Calculated properties

* Ga<sub>4</sub>PdSc<sub>5</sub> (101) in #123, 13.0 Å thick film: PET-OMAD-S (machine-learned potential) E<sub>surf</sub> 1.5 J m⁻²
* Co<sub>2</sub>NiPd<sub>6</sub> (100) in #69, 3.8 Å thick film: EAM (force field) E<sub>surf</sub> 1.7 J m⁻²
* Zn5S4Se in I-4m2, (100) surface, 5.7 Å film: r2SCAN E<sub>surf</sub> 0.6 J m⁻²
* HfCoAs in Pnma, (100) surface, 9.6 Å film: r2SCAN E<sub>surf</sub> 2.1 J m⁻²
* AuHfIn (001) in #63, 5.1 Å thick film: PBEsol E<sub>surf</sub> 1.5 J m⁻²
* O<sub>4</sub>TaV (001) in #14, 10.0 Å thick film: PET-OMat-S (machine-learned potential) E<sub>surf</sub> 1.3 J m⁻²
* AgMg<sub>2</sub>Y (110) in #216, 9.9 Å thick film: SevenNet-0 (machine-learned potential) E<sub>surf</sub> 0.6 J m⁻²
* CaAu2In in P63/mmc, (10-10) surface, 12.2 Å film: PBEsol E<sub>surf</sub> 1.1 J m⁻²
* CuGa2Te4 in I-42m, (101) surface, 5.2 Å film: vdW-DF-cx (remark: doubtful: it includes the strain energy of another functional's geometry) E<sub>surf</sub> 0.5 J m⁻²
* Sc4AgZn in P4/mmm, (110) surface, 9.2 Å film: PBEsol E<sub>surf</sub> 1.2 J m⁻²
* PdZn<sub>3</sub> (111) in #221, 6.6 Å thick film: HSE06 (remark: doubtful: it includes the strain energy of another functional's geometry) E<sub>surf</sub> 0.9 J m⁻²
* Mo<sub>3</sub>Nb<sub>2</sub>Ti (010) in #38, 9.1 Å thick film: PBEsol E<sub>surf</sub> 2.6 J m⁻²
* CaCuIn (10-10) in #189, 19.1 Å thick film: LDA (remark: doubtful: it includes the strain energy of another functional's geometry) E<sub>surf</sub> 1.0 J m⁻²
* C<sub>3</sub>Nb<sub>2</sub>Zr (010) in #71, 4.5 Å thick film: HSE06 (remark: doubtful: it includes the strain energy of another functional's geometry) E<sub>surf</sub> 1.8 J m⁻²
* BaAgZn2 in R3m, (11-20) surface, 6.7 Å film: r2SCAN E<sub>surf</sub> 0.6 J m⁻²
* Au<sub>2</sub>ORb<sub>4</sub> (010) in #12, 6.5 Å thick film: vdW-DF-cx (remark: doubtful: it includes the strain energy of another functional's geometry) E<sub>surf</sub> 0.3 J m⁻²